DFT results

When gaseous IrF3(NH2)⁻ (triplet, anion of: amidotrifluoroiridium) is calculated with ωB97X-D3(BJ), the shortest Ir-F distance (center to ligand) is 1.935 Å, the longest Ir-F distance (center to ligand) is 1.970 Å, the Ir-N distance is 1.903 Å, the smallest F-Ir-F angle is 90 degrees, the largest F-Ir-F angle is 179 degrees and the smallest F-Ir-N angle is 90 degrees. We ran ωB97X-D3(BJ) on gaseous IrF3 (name: iridium trifluoride) and found that its shortest Ir-F distance (center to ligand) is 1.839 Å, its longest Ir-F distance (center to ligand) is 1.852 Å, its smallest F-Ir-F angle is 98 degrees and its largest F-Ir-F angle is 164 degrees. When gaseous IrF6⁺ (triplet, cation of: iridium hexafluoride) is calculated with ωB97X-D3(BJ), the shortest Ir-F distance (center to ligand) is 1.788 Å, the longest Ir-F distance (center to ligand) is 1.813 Å, the smallest F-Ir-F angle is 90 degrees and the largest F-Ir-F angle is 180 degrees.